{"formula": "clean (0001) facet of Ru", "case": "H2 adsorbed on a full inhibitor layer of N,N-dimethylaniline (bound by PhNMe2 → C8H10N* + ½ H2; 1.9 per nm²), 1.57 nm² supercell", "xc": "r²SCAN+rVV10", "shortest distance from the molecule's H to the surface's Ru [Å]": 2.65, "net Bader charge of the adsorbed molecule [e]": -0.04}